At the mBEEF level, the (110) surface plane of Pb3Sn3SeTe5 (space group P2/m, #10) (7.7 Å thick film) shows an IP of 5.1 eV.
According to PBEsol, Zr3Nb2MoN6 (space group P-6m2, #187) has a density of states within about 0.4 eV of the Fermi energy of 0.439 states/eV per atom, a Hill shear modulus of 158.7 GPa, an isotropic Young's modulus in the Voigt–Reuss–Hill (VRH) scheme of 404.9 GPa, a c11 of 526.1 GPa, a c12 of 188.3 GPa and a c13 of 178.0 GPa.
According to mBEEF, PuRu (space group Pm-3m, #221) (remark: doubtful) has a net magnetization of 2.2 μ_B/atom.
According to DSH, Mg6SSe5 (space group C2/m, #12) has a theoretical largest Eg near the Fermi energy of 3.235 eV and a theoretical HOMO-LUMO gap of 3.235 eV.
At the PET-OMat-S (machine-learned potential) level, Co substituting for Ni (site 1 of 2) in TiNi2 (space group P63/mmc) (1 in 24) shows a substitutional energy of 0.1 eV.
According to r2SCAN, AlGa3Si2O10 (space group Cm, #8) has a formation enthalpy of -2.5 eV per atom.
At the HSE06 level, substitutional Te on the Se site (TeSe) (3-fold site) in Chevrel-phase Mo3Se4 (substituted fraction x = 1/16) shows a substitutional energy of 0.5 eV.
Measurements on VB2 (P6/mmm) find a work function of 3.98 eV (extrapolated to 0 K from linear high-temperature dependence). At the LDA level, the (10-11) surface plane of hexagonal vanadium diboride (3.9 Å thick film) shows an E_vac − EF of 5.1 eV.
At the PBEsol level, a neutral missing Ca atom (VCa) (site 1 of 2) in Ca4Sn3GeN8 (space group R-3m, #166) (periodic cell with 32 atoms) (remark: doubtful: the moment doesn't fit the electron count, so bands are partly filled on this k-mesh) shows a net spin magnetisation per cell of 1.109 μB and a max. atomic spin moment ms of 0.086 μB.
According to r2SCAN+SOC, a neutral missing Ta atom (Va_Ta) (14-fold site) in Ta4V3 (space group P6/mmm, #191) (28-atom simulation cell, V-rich chemical potentials) (remark: doubtful: it includes the strain energy of another functional's geometry) has a defect formation energy of 3.4 eV.
At the PBEsol+DMFT level, L12 CrNi3 (space group Pm-3m, #221) shows a maximum long-time d-shell magnetic moment in the paramagnetic phase of 2.776 μB and a maximum instantaneous local moment of a d shell of 3.256 μB.
According to optPBE-vdW, the (110) surface plane of FePd2Cu (space group P4/mmm, #123) (7.7 Å thick film) (remark: doubtful) has a near-EF spin polarization of -61.68 %.
At the rMS-RPBEl level, the (010) surface plane of VMo4 (space group C2/m, #12) (8.7 Å thick film) (remark: doubtful: it includes the strain energy of another functional's geometry) shows a surface energy of 3.0 J/m².
At the r2SCAN-L level, PtAgHg3Cu3 (space group Pmmm, #47) (remark: doubtful: it includes the strain energy of another functional's geometry) shows a formation enthalpy of 0.2 eV per atom.
According to PBEsol, the neutral Se self-interstitial (Se_i) in ordered PbS0.625Se0.375 (space group Pmm2, #25) (32-atom host supercell, chemical potentials taken from the elemental phases) has a defect formation energy of 1.7 eV.
According to r2SCAN, the (100) surface plane of Ag8As (space group I4/mmm, #139) (17.3 Å thick film) has a surface energy of 1.0 J/m².